DFT results

According to r2SCAN molecular dynamics, the recoil ejection of F from the surface of rearranged form of fluorinated β-Ga2O3(010), with terminal F and bridging F (kick along the outward normal to the F atom, which has 2 F-Ga bonds to the surface and lies 0.31 Å below the highest atom, 1.37 nm² cell at 0 K, one trajectory after a recoil of 6.866 eV) has a kinetic energy of the F along the normal (at 6.65 fs) of 5.62 eV, a kinetic energy of the F along the normal (at 14.44 fs) of 3.64 eV, a kinetic energy of the F along the normal (at 22.54 fs) of 2.29 eV, a kinetic energy of the F along the normal (at 35.24 fs) of 1.28 eV, a kinetic energy of the F along the normal (at 51.75 fs) of 0.82 eV and a kinetic energy of the F along the normal (at 69.75 fs) of 0.63 eV.
At the r2SCAN molecular dynamics level, the recoil ejection of F from the surface of rearranged amorphous HfO2 with F (single trajectory, F bonded to 2 Hf atoms of the slab and 1.66 Å lower than the highest atom, given 10.02 eV of kinetic energy along the outward normal, 1.19 nm² supercell, T = 0 K) (remark: a learned potential made the glass) shows a kinetic energy of the F along the normal (at 5.45 fs) of 8.84 eV, a kinetic energy of the F along the normal (at 11.47 fs) of 6.64 eV, a kinetic energy of the F along the normal (at 17.28 fs) of 4.93 eV, a kinetic energy of the F along the normal (at 25.46 fs) of 3.54 eV, a kinetic energy of the F along the normal (at 34.97 fs) of 2.67 eV and a kinetic energy of the F along the normal (at 43.86 fs) of 2.22 eV.